Q: What does LDA give for ZrPd2Cu (I4/mmm)?
A: The N(E) within ~0.2 eV of E_F is 0.394 states/eV per atom and the average band velocity magnitude at E_F is 5.142 10⁵ m/s.

Q: What does HSE06 give for Ba2CoAl (R3m)?
A: The N(E) within ~0.2 eV of E_F is 0.885 states/eV per atom, the average band velocity magnitude at E_F is 2.724 10⁵ m/s, the second-order elastic constant C11 is 25.42 GPa, the second-order elastic constant C12 is 29.38 GPa, the second-order elastic constant C13 is 4.96 GPa and the second-order elastic constant C33 is 23.55 GPa.

Task: estimate the PBEsol result for RuAl5Cu2 (P-6m2).
Answer: N(E) within ~0.2 eV of E_F 0.604 states/eV per atom

Task: estimate the HSE06+D3(BJ) result for HfTa2S2Se4 (P3m1) (+1.5% biaxial strain in the (0001) plane).
Answer: N(E) within ~0.2 eV of E_F 0.397 states/eV per atom

Task: estimate the LDA result for Pd4In (Imma).
Answer: N(E) within ~0.2 eV of E_F 0.767 states/eV per atom

Task: estimate the r2SCAN result for NiAg8 (I4/mmm) (+6.75% shear strain between [001] and [100]).
Answer: N(E) within ~0.2 eV of E_F 0.318 states/eV per atom, strain energy E_s 12.69 meV per atom and shear stress σ_s 3.545 GPa

Task: estimate the SG4 result for Y3Pd2Cd (P4/mmm).
Answer: N(E) within ~0.2 eV of E_F 0.653 states/eV per atom

Task: estimate the r²SCAN+rVV10 result for ordered RuMoSi1.5Ge0.5 (P4mm) (on the lattice of Co2Mo2Si3Ge) (remark: doubtful).
Answer: N(E) within ~0.2 eV of E_F 0.556 states/eV per atom

Task: estimate the PBEsol result for Au2PbSb (P4/mmm) (on the lattice of Au2SnSb).
Answer: N(E) within ~0.2 eV of E_F 0.426 states/eV per atom and average band velocity magnitude at E_F 11.49 10⁵ m/s

Task: estimate the HSE06 result for InBi (P4/nmm) (+1% uniaxial strain along [110]) (remark: doubtful: the k-mesh, or the interpolation on it, may be too coarse).
Answer: N(E) within ~0.2 eV of E_F 0.112 states/eV per atom

Task: estimate the LDA result for ordered FeS0.25Te0.75 (P4mm) (+1.5% biaxial strain in the (001) plane).
Answer: N(E) within ~0.2 eV of E_F 0.859 states/eV per atom, spin polarization near E_F 6.13 % and largest on-site spin moment 2.017 μ_B

Q: What does PBEsol give for Mo4N3 (I4/mmm)?
A: The N(E) within ~0.2 eV of E_F is 0.889 states/eV per atom.

Task: estimate the TASK result for Pt2CoAl2 (I4/mmm) (on the lattice of Ru2CoAl2).
Answer: N(E) within ~0.2 eV of E_F 0.592 states/eV per atom, spin polarization near E_F -56.08 % and largest on-site spin moment 2.023 μ_B

Q: What does HSE06 give for WTaMoCo5 (Cm)?
A: The N(E) within ~0.2 eV of E_F is 0.481 states/eV per atom.

Task: estimate the SOGGA11 result for ZrNb2WC4 (C2/m).
Answer: N(E) within ~0.2 eV of E_F 0.397 states/eV per atom

Task: estimate the r²SCAN+SOC result for LuPt2Ni (P4/mmm).
Answer: N(E) within ~0.2 eV of E_F 0.570 states/eV per atom, largest on-site spin moment 0.515 μ_B and largest orbital moment magnitude on any atom 0.027 μ_B

Task: estimate the TM result for HfSc2PdCu2Zn3 (Amm2).
Answer: N(E) within ~0.2 eV of E_F 0.755 states/eV per atom

Q: What does HSE06 give for Ti2NbRuN4 (P-6m2)?
A: The N(E) within ~0.2 eV of E_F is 0.349 states/eV per atom.

Q: What does vdW-DF-cx give for Co6BGe2 (P-62m)?
A: The N(E) within ~0.2 eV of E_F is 1.102 states/eV per atom, the spin polarization near E_F is -46.18 % and the largest on-site spin moment is 0.976 μ_B.

Task: estimate the vdW-DF-C09 result for CaIr2In2 (I4/mmm) (+3% uniaxial strain along [001], other dimensions held).
Answer: N(E) within ~0.2 eV of E_F 0.486 states/eV per atom, strain energy E_s 11.03 meV per atom and axial stress under uniaxial loading (tensile positive) 5.417 GPa

Task: estimate the PBEsol result for Pd3In (Pm-3m).
Answer: N(E) within ~0.2 eV of E_F 0.826 states/eV per atom and average band velocity magnitude at E_F 3.515 10⁵ m/s

Task: estimate the r2SCAN result for Zr2Sn (P6_3/mmc) (remark: doubtful).
Answer: N(E) within ~0.2 eV of E_F 0.298 states/eV per atom

Q: What does r2SCAN give for Y2Zn2In (P4/mbm) (on the lattice of Y2Au2In)?
A: The N(E) within ~0.2 eV of E_F is 0.656 states/eV per atom.

Task: estimate the LDA result for WCo2Ni (I-4m2).
Answer: N(E) within ~0.2 eV of E_F 1.247 states/eV per atom, average band velocity magnitude at E_F 1.707 10⁵ m/s, spin polarization near E_F -35.92 % and largest on-site spin moment 0.469 μ_B